First-principles data

We ran RPBE//rev-vdW-DF2 on Ru(acac)2(CO)2 adsorbed on Ru(0001) precovered with 15.7 Si per nm² (1.59 nm² cell, acac: acetylacetonate) (remark: the same calculation in rev-vdW-DF2 missed its lab check on clean surfaces; the search may have missed a lower arrangement of the layer) and found that its adsorption energy (negative if bound) is 0.69 eV.
We ran LAK on r2SCAN geometries on an In atom (bonded to 6 O at 2.06 to 2.41 Å) (the lower in coupling of 2 such) in amorphous In-Ga-Zn oxide (In:Ga:Zn = 3:2:1) (defect-free, quenched sample 2) (remark: such values missed their lab check, which had only other elements; a learned potential made the glass) and found that its quadrupole coupling C_Q of ¹¹⁵In is -216 MHz.
We ran ωB97M-V//ωB97X-D3(BJ) on gaseous SiH3(OSiMe3) (name: (trimethylsiloxy)silane) and found that its C 2p share of the orbital emptied by vertical ionization is 46 %, its O 2p share of the orbital emptied by vertical ionization is 28 %, its H 1s share of the orbital emptied by vertical ionization is 14 %, its Si 3p share of the orbital emptied by vertical ionization is 7 % and its root-mean-square radius of the orbital emptied by vertical ionization is 2.1 Å.
We ran r²SCAN on Zn_i at the Ga-terminated core of the 30° Shockley partial in GaAs (space group F-43m) (Burgers vector 1/6⟨112⟩, line along ⟨110⟩, glide plane (111), core structure: glide set, with its core atoms paired along the line, one defect per 16.0 Å of line) (remark: this method missed its lab check in Si; the core shifts or is rebuilt, so it depends on the defects' spacing; includes the potential of a charged line, which depends on the cell) and found that its binding energy to the dislocation (positive if they attract, Fermi level 0.18 eV above the valence band) is 1.35 eV and its binding energy to the dislocation (positive if they attract, Fermi level 0.88 eV above the valence band) is 1.35 eV.
When CH2 adsorbed on bare cubic TaN(100), distorted (coverage 0.65 per nm², intact) is calculated with r2SCAN+rVV10 (remark: the thin slab distorts; the surface is metastable, as it has a lower form), the deformation energy of the surface is 1.08 eV, the deformation energy of the adsorbate is 0.22 eV, the interaction energy of the deformed adsorbate and surface is -5.47 eV, the nonlocal dispersion term of the adsorption energy is -0.12 eV, the zero-point energy change on adsorption is 0.19 eV and the highest harmonic wavenumber of the adsorbate is 3077 cm-1.
We ran rev-vdW-DF2 on r2SCAN+rVV10 geometries on the reaction Si-O + H2 → Si-H + H-O of one molecule with one Si-O bond in organosilicate glass (SiCOH) with two methyl groups to three Si (modelled as Si27C18O45H54) (at one 1.64 Å bond picked for a low transition state, with the attacked Si bonded to 3 O and 1 C, and the leaving O to 2 Si at an angle of 127° to the bond) (remark: the same calculation in r2SCAN+rVV10 missed its lab check on reaction energies; the glass is a bond-switching model) and found that its reaction energy (from the free gas and the empty glass, negative if favourable) is 1.02 eV.
We ran RPBE on interstitial carbon at the commensurate interface between Al3Sc(111) and the nitrogen-terminated TiN(111) surface (solute coverage 1 atom per 0.87 nm², 1:4 coincidence cell, 0° rotation, TiN strained -3.4% and -3.4%) (remark: not checked against measurements; an idealized interface, with no sites tried inside the TiN) and found that its segregation energy from an interstitial site in bulk Al3Sc (negative if bound) (most stable site) is 0.11 eV.
We ran transition-state theory on rev-vdW-DF2//r2SCAN+rVV10 on the reaction MoCl5 → MoCl4* + Cl* at a full inhibitor layer of pyridine (bound by pyridine → C5H4N* + ½ H2; 4.6 per nm²), less one molecule per cell, on bare Mo(110) (1.54 nm² cell, gas at 10 Pa) (remark: not checked against measurements; an upper limit; the adsorbed precursor is ionized, so this holds only at about one per cell; with estimated vibrations) and found that its log10 of the net rate per site in s⁻¹, ignoring competing reactions (250 °C) is 4.1, its log10 of the net rate per site in s⁻¹, ignoring competing reactions (400 °C) is 3.9 and its log10 of the net rate per site in s⁻¹, ignoring competing reactions (550 °C) is 1.1.
We ran DLPNO-CCSD(T)/CBS//B3LYP-D4 plus ωB97M-V/SMD solvation on hydrolysis of the Si–N bond in the silicon nitride cluster model Si(NH2)(OH)2-NH2 by water in aqueous solution (in neat water with 3 additional explicit waters, associative route) (remark: this method missed its lab check; the change with temperature is unreliable; ωB97M-V's Si-N barriers are far below those from measured etch rates) and found that its log10 of the Eyring rate per bond in s⁻¹ (80 °C, in pure water) is 1.8 and its log10 of the Eyring rate per bond in s⁻¹ (160 °C, in pure water) is 2.2.
When polar orthorhombic Hf0.5Zr0.5O2 (space group Pca2₁) (epitaxial constraint: polar phase (001), biaxial strain +1%, orientation of lowest energy for this phase, 1 SQS, Hf16Zr16O64) is calculated with LDA (remark: not checked against measurements), the shortest edge of the pseudocubic cell is 4.965 Å, the middle edge of the pseudocubic cell is 5.047 Å and the longest edge of the pseudocubic cell is 5.250 Å.
When N_O in amorphous In-Zn oxide (In:Zn = 5:1) (at the oxygen site whose three bonds to indium measured 2.06, 2.13 and 2.24 Å before defect formation) is calculated with DD-PBE0 (remark: a learned potential made the glass; not checked against measurements, and a related check on crystals missed; a single hole may be bound too weakly; one site in one model; includes a lasting rearrangement of the glass), the effective correlation energy U is -0.07 eV.
When a C antisite on the Si site next to a native C interstitial in 4H-SiC (4H polytype, charge +2, Cs symmetry, atom: the other of the defect's two C, with 3 C as neighbours) is calculated with r²SCAN, the single-atom (Einstein) wavenumber (stiffest axis, with all other atoms held) is 1120 cm-1, the single-atom (Einstein) wavenumber (middle axis, with all other atoms held) is 920 cm-1 and the single-atom (Einstein) wavenumber (softest axis, with all other atoms held) is 688 cm-1.
We ran r²SCAN on an In atom (bonded to 6 O; 2.64 Å from the defect) at interstitial H (charge +1; as a hydroxyl; nearest metals Zn at 2.3 Å, In at 2.5 Å, Zn at 2.6 Å, In at 2.6 Å and In at 2.8 Å) in amorphous oxide with a metal composition of In:Ga:Zn = 2:2:1 (remark: not checked against measurements; a learned potential made the glass; without the cell's charged background, about 0.2 eV higher per unit of positive charge; with the core hole its sign may differ) and found that its initial-state In 1s binding-energy shift (relative to its element's mean in the defect-free film) is -0.14 eV and its initial-state In 1s binding-energy shift (relative to the same atom without the defect) is 0.15 eV.
When the bond scission of adsorbed IrCl(CO)3 that gives Ir(CO)3* and Cl* on iridium (111) is calculated with optB88-vdW//rev-vdW-DF2 (remark: the same calculation in rev-vdW-DF2 missed its lab check; it probably has a faster way to split), the activation barrier from the adsorbed reactant is 0.15 eV and the energy of the transition state relative to the gas-phase reactant is -3.09 eV.
When a Cl atom (in Cl5Si2; bonded to Si; Cl-Si 2.07 Å; one of 4 alike) of reacted Si2Cl6 (split into Cl5Si2 (on Si) and Cl (on Si)) on unpassivated silicon (100) in the p(2×2) tilted-dimer structure (coverage 0.85 × 10¹⁴ cm⁻²) is calculated with PBEsol ΔSCF on r2SCAN+rVV10 geometries (remark: its lab check passed, but had no case like this; other products may be lower), the core-level Cl 2p3/2 binding energy (from the vacuum level of the adsorbate-free surface, calibrated to one measured line) is 204.68 eV.
When Ni grain boundary diffusion along the Σ9 (221)[1-10] symmetric tilt boundary in fcc Ag is calculated with PBEsol (remark: the same calculation in r2SCAN missed its lab check; may depend on the cell's width), the migration barrier of the pair of substitutional Ni and a vacancy on Ag sites (along [1-10]) is 0.42 eV and the migration barrier of the pair of substitutional Ni and a vacancy on Ag sites (along [11-4]) is 0.72 eV.
We ran ωB97M-V//PBE0-D3(BJ) on the gas-phase reaction GeMe3(NEt2) → GeMe3 + NEt2 (remark: not checked against measurements) and found that its bond dissociation enthalpy at 298 K is 308.4 kJ/mol, its Gibbs energy of reaction at 298 K and 1 bar is 252 kJ/mol, its Gibbs energy of reaction at 500 K and 1 bar is 214 kJ/mol and its Gibbs energy of reaction at 700 K and 1 bar is 176 kJ/mol.
When the reaction Hf(OiPr)4 → Hf(OiPr)3* + OiPr* (Hf(OiPr)4 = tetraisopropoxohafnium) on amorphous Al2O3 with 7.2 OH per nm² (2.22 nm² cell, gas at 10 Pa) is calculated with transition-state theory on rev-vdW-DF2//r2SCAN+rVV10 (remark: this method missed its lab check on sticking probabilities; a higher saddle may lie on the way; an unconfirmed saddle; includes a surface proton's move; one patch of a glass that a learned potential made; other bonds change too; the product can fall back, so it assumes a further step that takes 1 s; the saddle may be that of another motion; the slab has a lower form; with estimated vibrations), the log10 of the net rate per site in s⁻¹, ignoring competing reactions (150 °C) is 1.0, the log10 of the net rate per site in s⁻¹, ignoring competing reactions (250 °C) is 0.8, the log10 of the net rate per site in s⁻¹, ignoring competing reactions (350 °C) is -0.3 and the log10 of the net rate per site in s⁻¹, ignoring competing reactions (450 °C) is -2.8.
We ran rev-vdW-DF2 on the breakup of surface-bound SiF3CH3 into surface-bound SiF2CH3 and F fragments on (021)-oriented, Si-terminated C49 TiSi2 (crystal axes chosen so that a < c < b) (remark: not checked against measurements) and found that its reaction energy (each species adsorbed separately) is -0.26 eV.
We ran ωB97M-V//ωB97X-D3(BJ) on gaseous SiI(NMe2)3 (name: tris(dimethylamino)iodosilane) (remark: the ion is at best metastable) and found that its Si 3p share of the extra electron's orbital in the relaxed anion is 32 %, its I 5p share of the extra electron's orbital in the relaxed anion is 21 %, its Si 3s share of the extra electron's orbital in the relaxed anion is 19 %, its N 2p share of the extra electron's orbital in the relaxed anion is 14 % and its root-mean-square radius of the extra electron's orbital in the relaxed anion is 2.3 Å.
When the reaction O-H* + MoO2Cl2 → O-MoOCl2(OH)* at a full inhibitor layer of trimethoxy(propyl)silane (bound by Si(nPr)(OMe)3 + H* → SiC5H13O2* + CH4O; 1.6 per nm²) on OH-terminated amorphous Ta2O5 (4.7 OH nm⁻²) (1.27 nm² surface unit cell) is calculated with r2SCAN+rVV10 (remark: one patch of a glass that a learned potential made; the slab has a lower form), the reacting H-O distance at the transition state (shorter of two) is 1.15 Å, the reacting H-O distance at the transition state (longer of two) is 1.30 Å and the reacting Mo-O distance at the transition state is 2.12 Å.
When substitutional As on the Si site next to substitutional B on the Si site in alpha-quartz SiO2 (charge -1, spin 1/2, about C1 symmetry, nucleus: O with 1 Si at 1.61 Å and 1 As at 1.76 Å, 1.76 Å from the atom with the most spin) is calculated with r2SCAN on HSE06 geometries (remark: this charge is never the stable one; in a test radical the isotropic part was over 25% off the all-electron value), the isotropic ¹⁷O hyperfine coupling a is -22.0 MHz and the axial ¹⁷O hyperfine coupling b (A∥ = a + 2b) is -4.93 MHz.
We ran HSE06 on substitutional Mg on the Ti site in rutile TiO2 (space group P42/mnm) (charge -1, spin 1/2, about Cs symmetry, nucleus: O with 3 Ti at 1.93 to 1.99 Å, 2.72 Å from the atom with the most spin, mean of 2 alike) (remark: this charge is never the stable one) and found that its net p spin on the atom (in its PAW sphere) is 0.027 electrons.
We ran rev-vdW-DF2//r2SCAN+rVV10 on the reaction [Cl]* + Ru(EtCp)2 → EtCp* + [Cl]Ru(EtCp) (Ru(EtCp)2 = bis(ethylcyclopentadienyl)ruthenium) at a full inhibitor layer of trichloro(propyl)silane (bound by Si(nPr)Cl3 → SiC3H7Cl2* + Cl*; 2.0 per nm²) on clean Cu(111) surface (1.48 nm² surface unit cell) (remark: not checked against measurements) and found that its reaction energy (from the separated reactants to the separated products) is 2.66 eV.
We ran HSE06 (relaxed in HSE06) on interstitial O2 in a-InGaZnO with In:Ga:Zn = 2:3:1 (site bordering a void, geometry at charge 0: spin-triplet O2, both O atoms without metal bonds) (remark: a learned potential made the glass; not checked against measurements, and a related check on crystals missed; one site in one model) and found that its effective correlation energy U is -0.07 eV.
We ran rev-vdW-DF2//r2SCAN+rVV10 on the reaction HF(g) → HF(surface, split or whole) on amorphous HfO2 with an initial OH density of 6.7 × 10¹⁴ cm⁻², after adsorbing 6.7 × 10¹⁴ HF cm⁻² (surface unit cell of 1.20 nm²) (remark: not checked against measurements; a rebuilt layer, which a real surface needn't reach; one patch of a glass that a learned potential made) and found that its mean reaction energy (from zero up to this coverage) is -1.28 eV and its mean reaction energy (from 5.0 per nm² up to this coverage) is -1.21 eV.
We ran r2SCAN+rVV10 on wurtzite AlN with B on 8.33% of the cation sites ((0001) film at +3% biaxial strain, one quasi-random Al44B4N48 cell) and found that its volume per cation site is 20.73 Å³, its c/a ratio is 1.527, its mean internal parameter u is 0.3895 and its mean in-plane stress (positive if tensile) is 13.2 GPa.
We ran r2SCAN+rVV10 on a free-standing (101) film of 8 cation layers cut from polar orthorhombic (Pca21) ZrO2 (polar axis c, in-plane lattice relaxed, with areas as cut, bare, faces named by its polarization as cut) (remark: not checked against measurements; the film left that phase as it relaxed, and what it became depends on the search) and found that its excess energy per surface area (mean of both faces, relative to the crystal) is 2.028 J/m², its energy relative to the bulk monoclinic (P21/c) phase is 621.6 meV per cation and its vacuum level at the polarization's positive face minus that at its negative face is -1.05 eV.
When the gas-phase reaction BHCl2 → BCl + HCl is calculated with transition-state theory on ωB97M(2)//PBE0-D3(BJ) with Lindemann falloff (remark: the same calculation in ωB97M-V missed its lab check on main-group rates), the log10 of the rate constant in s⁻¹ (300 °C, in 100 Pa of N2) is -21.5.
We ran HSE06 ΔSCF on r2SCAN geometries on an O atom (of a hydroxyl; neighbours In at 2.12 Å (which has 5 O), In at 2.19 Å (6 O); H at 0.969 Å; 0.97 Å from the defect) at an O vacancy holding two H (charge +2; as one H on metal and a hydroxyl; the missing O was bonded to 2 In and 1 Ga; nearest metals Ga at 1.8 Å, In at 2.3 Å, In at 2.4 Å, Ga at 3.2 Å and In at 3.4 Å) in reduced-density amorphous InGaZnO4 (ρ = 5.24 g cm⁻³) (remark: a learned potential made the glass; without the cell's charged background, about 0.2 eV higher per unit of positive charge) and found that its core-level O 1s binding-energy shift (relative to its element's mean in the defect-free film) is 1.68 eV.
When the aqueous cleavage of the Si-Si bond of Si(OSiH3)3-SiH3 (a cluster model of silicon under its native oxide) by water (3 further explicit waters, in pure water, associative path) is calculated with LC-ωPBE-D3(BJ)/SMD//B3LYP-D4 (remark: this method missed its lab check), the Gibbs energy of the third intermediate relative to the separated reactants (with the bond broken and a new group on the center, 25 °C) is 98.0 kJ/mol and the Gibbs energy of the product complex relative to the separated reactants (25 °C) is -89.0 kJ/mol.
We ran scalar-relativistic ωB97M-V on a pair of neutral Li and Se atoms in vacuum (lowest-lying state found, classical elastic scattering, repulsive part of the interaction, vs. relative kinetic energy) (remark: not checked against measurements) and found that its momentum-transfer cross section (at 100 eV) is 1.76 Å², its momentum-transfer cross section (at 300 eV) is 0.902 Å², its momentum-transfer cross section (at 1000 eV) is 0.360 Å² and its momentum-transfer cross section (at 3000 eV) is 0.134 Å².